DFT results

PET-MAD-S 1.6 (machine-learned potential) gives rhombohedral AsCsLi₂ (R3̄m, No. 166) an average volume per atom of 27.3 Å^3/atom.

LDA+SOC predicts that cubic CdIrPbRh (F4̄3m, No. 216) (fixed IrRhCdGa cell) has a lowest Γ-point phonon frequency excluding acoustic modes (imaginary reported as negative) of 162.1 cm^-1.

r²SCAN+SOC predicts that LaYSc2Au4In4 (C2/m) has a density of states within about 0.4 eV of the Fermi energy of 0.537 states/eV per atom.

r²SCAN+D3(BJ) gives monoclinic AlBiBrS₄Sb (Cm, No. 8) (-2.4% equibiaxial strain in (001)) a ΔE vs. the undeformed cell of 8.161 meV per atom and an average in-plane normal stress (+ tensile, − compressive) of -2.341 GPa.